Calculated properties

- Pt₂AuZn₂ [P4/mbm]: DFT-r2SCAN reflectance at 450 nm 56 %, reflectance at 550 nm 61 %, reflectance at 633 nm 63 %, reflectance at 650 nm 64 %
- ZrNi₄Zn₃ [Pmma]: DFT-r2SCAN reflectance at 450 nm 51 %, reflectance at 550 nm 54 %, reflectance at 633 nm 54 %, reflectance at 650 nm 55 %
- Ca₃Mg₄ [P6₃/m]: DFT-r2SCAN reflectance at 450 nm 69 %, reflectance at 550 nm 80 %, reflectance at 633 nm 81 %, reflectance at 650 nm 81 %
- ScSe₂S [Cmcm]: r2SCAN+rVV10 reflectance at 450 nm 46 %, reflectance at 550 nm 49 %, reflectance at 633 nm 70 %, reflectance at 650 nm 70 %
- Zn₂Ga₂Bi [I4/mmm]: DFT-r2SCAN reflectance at 450 nm 85 %, reflectance at 550 nm 85 %, reflectance at 633 nm 84 %, reflectance at 650 nm 84 %
- Y3Mg3RhIrCu [P-6]: DFT-r2SCAN reflectance at 450 nm 58 %, reflectance at 550 nm 60 %, reflectance at 633 nm 58 %, reflectance at 650 nm 59 %
- ordered YAu₂Ga₀.₅Al₁.₅ [P4̄m2]: DFT-r2SCAN reflectance at 450 nm 47 %, reflectance at 550 nm 47 %, reflectance at 633 nm 54 %, reflectance at 650 nm 56 %
- In5Se [P4/mmm]: DFT-r2SCAN reflectance at 450 nm 78 %, reflectance at 550 nm 78 %, reflectance at 633 nm 80 %, reflectance at 650 nm 81 %
- Sr2NiAs2 [C2/m]: DFT-r2SCAN reflectance at 450 nm 34 %, reflectance at 550 nm 41 %, reflectance at 633 nm 39 %, reflectance at 650 nm 39 %
- Ba₃Ag₂In₉ [Immm]: DFT-r2SCAN reflectance at 450 nm 62 %, reflectance at 550 nm 63 %, reflectance at 633 nm 62 %, reflectance at 650 nm 62 %
- MnRhSn [P63/mmc]: DFT-r2SCAN reflectance at 450 nm 42 %, reflectance at 550 nm 48 %, reflectance at 633 nm 52 %, reflectance at 650 nm 53 %
- ScMgZr2N [P4/mmm]: DFT-r2SCAN reflectance at 450 nm 48 %, reflectance at 550 nm 48 %, reflectance at 633 nm 46 %, reflectance at 650 nm 47 %
- Ta₃Ga₂C [P4₁32]: DFT-r2SCAN reflectance at 450 nm 49 %, reflectance at 550 nm 54 %, reflectance at 633 nm 59 %, reflectance at 650 nm 58 %
- Y₃Ir₂Ga₇ [Cmmm]: DFT-r2SCAN reflectance at 450 nm 50 %, reflectance at 550 nm 59 %, reflectance at 633 nm 59 %, reflectance at 650 nm 59 %
- Mg₂Ga₅Al₂ [P1̄]: DFT-r2SCAN reflectance at 450 nm 80 %, reflectance at 550 nm 76 %, reflectance at 633 nm 79 %, reflectance at 650 nm 79 %
- Ca2RuSn2 [C2/m]: DFT-r2SCAN reflectance at 450 nm 45 %, reflectance at 550 nm 46 %, reflectance at 633 nm 46 %, reflectance at 650 nm 47 %
- YCuPH [P4/nmm]: DFT-r2SCAN reflectance at 450 nm 43 %, reflectance at 550 nm 44 %, reflectance at 633 nm 46 %, reflectance at 650 nm 47 %
- WMnCo₂ [P4/mmm]: DFT-r2SCAN reflectance at 450 nm 57 %, reflectance at 550 nm 54 %, reflectance at 633 nm 50 %, reflectance at 650 nm 50 %
- AgSe₄ [P2₁/c]: r2SCAN+rVV10 reflectance at 450 nm 42 %, reflectance at 550 nm 54 %, reflectance at 633 nm 58 %, reflectance at 650 nm 58 %
- Pd₂IrS₂ [Ibam]: DFT-r2SCAN reflectance at 450 nm 50 %, reflectance at 550 nm 52 %, reflectance at 633 nm 49 %, reflectance at 650 nm 49 %
- La₂GeAs [Cmcm]: r2SCAN+rVV10 reflectance at 450 nm 39 %, reflectance at 550 nm 38 %, reflectance at 633 nm 37 %, reflectance at 650 nm 37 %
- La₂Cu₃AgGe₄ [P4̄m2]: DFT-r2SCAN reflectance at 450 nm 51 %, reflectance at 550 nm 51 %, reflectance at 633 nm 52 %, reflectance at 650 nm 51 %
- Ti₄NbIr₅ [P4/mmm]: DFT-r2SCAN reflectance at 450 nm 58 %, reflectance at 550 nm 56 %, reflectance at 633 nm 55 %, reflectance at 650 nm 55 %
- YRh₂Cu₃ [P6/mmm]: DFT-r2SCAN reflectance at 450 nm 56 %, reflectance at 550 nm 60 %, reflectance at 633 nm 61 %, reflectance at 650 nm 61 %
- Fe₂WSi [P4/mmm]: DFT-r2SCAN reflectance at 450 nm 51 %, reflectance at 550 nm 54 %, reflectance at 633 nm 54 %, reflectance at 650 nm 53 %
- Mg₃InSn₂ [C2/c]: DFT-r2SCAN reflectance at 450 nm 77 %, reflectance at 550 nm 76 %, reflectance at 633 nm 74 %, reflectance at 650 nm 73 %
- LaAg₂Zn₉ [R3̄m]: DFT-r2SCAN reflectance at 450 nm 67 %, reflectance at 550 nm 68 %, reflectance at 633 nm 67 %, reflectance at 650 nm 67 %
- SrAg₇Zn₅ [Imm2]: DFT-r2SCAN reflectance at 450 nm 76 %, reflectance at 550 nm 79 %, reflectance at 633 nm 81 %, reflectance at 650 nm 82 %
- Pd₆Au₂Zn [C2/m]: DFT-r2SCAN reflectance at 450 nm 57 %, reflectance at 550 nm 62 %, reflectance at 633 nm 66 %, reflectance at 650 nm 66 %
- TaRu₂Au [P4/mmm]: DFT-r2SCAN reflectance at 450 nm 63 %, reflectance at 550 nm 62 %, reflectance at 633 nm 60 %, reflectance at 650 nm 60 %
- CaLa₂Cu₃ [P4/mmm]: DFT-r2SCAN reflectance at 450 nm 49 %, reflectance at 550 nm 50 %, reflectance at 633 nm 47 %, reflectance at 650 nm 48 %
- PdAsS [Pca2₁]: DFT-r2SCAN reflectance at 450 nm 42 %, reflectance at 550 nm 44 %, reflectance at 633 nm 50 %, reflectance at 650 nm 50 %